Computed values

Calculations on Al2AsSb (Pmn21) with GGA-PBEsol yield a density of 4.010 g/cm³, a lattice constant a of 4.192 Å, a lattice constant c of 5.896 Å and a mean distance from the Al site to its 4 nearest neighbours of 2.567 Å.
Calculations on monoclinic Ge₃Si₃N₈ (C2) (+2% (010) biaxial strain) with GGA-PBEsol yield a longest distance from N to its first shell of neighbours of 1.880 Å and a strain normal to the (010) plane of -2.164 %.
With r²SCAN, we obtain for hexagonal NbC (P6₃/mmc) (in the unit cell of NbN) a density of states within about 0.2 eV of the Fermi level of 0.515 states/eV per atom and a mean Fermi velocity of 4.531 10⁵ m/s.
Calculations on orthorhombic Sr₂HfTiO₆ (Amm2) with MACE-MPA-0 (machine-learned potential) yield a lowest optical phonon at the zone centre (negative if imaginary) of 69.56 cm⁻¹.
Calculations on LiRh2Si2 (P4/mbm) with GGA-PBE yield an elastic constant C33 of 373.7 GPa, an elastic constant C44 of 59.99 GPa, a Poisson's ratio (Hill average) of 0.318, a longitudinal speed of sound in a polycrystal of 6.272 km/s, a transverse speed of sound in a polycrystal of 3.243 km/s and an elastic Debye temperature of 452.4 K.
With GGA-PBEsol, we obtain for Ga3InO6 (Cm) a mean distance from the In site to its 6 nearest neighbours of 2.153 Å.
Calculations on Ag2GaAlS4 (I-4) with r2SCANh+D4 yield a calculated band gap of 2.65 eV.
Calculations on orthorhombic HfTi₃O₈ (Immm) (uniaxial [010] strain of +1.5%, laterally clamped) with r²SCAN yield a hole mass (harmonic mean over directions) of 2.883 m_e.